Computed values

Within PBE, SrCaZrTiO6 (I-4) (remark: doubtful: the cell and its end members may not have kept one structure) is found to have an energy of mixing from Sr2ZrTiO6 and Ca2ZrTiO6 in the I4/m structure of 2.593 meV/atom.